Calculated properties

With RPBE ΔSCF on r2SCAN+rVV10 geometries, we obtain for a surface Ir atom (bonded to 9 Ir, and to O of the adsorbate; 0.1 Å above the adsorbate-free surface's top heavy atom; one of 3 alike) beside intact adsorbed Ti(OMe)4 on bare Ir(111) slab (adsorbate coverage of 0.98 per nm²) (remark: its lab check passed, but had no case like this) an Ir 4f7/2 core-level binding energy relative to E$_{F}$ (calibrated against one experimental peak) of 60.69 eV and an Ir 4f7/2 binding energy shift relative to the substrate peak of -0.12 eV.